Simulation summary

According to v2-sregTM, neutral antisite aluminum on the lanthanum sublattice in La6Al2O [Fm-3m] (36-atom simulation cell) has an electronic DOS in a window of about ±0.4 eV centered on the Fermi energy of 1.033 states/eV per atom. At the r²SCAN+rVV10 level, gallium at the tin position (11-fold site) in LaRhSn5 [P4/mmm] (site fraction 1/20) (remark: doubtful: the cells may differ in a second way, such as a distortion that only some of them made, so their differences needn't come from the stated change) shows an electronic DOS in a window of about ±0.4 eV centered on the Fermi energy of 0.357 states/eV per atom.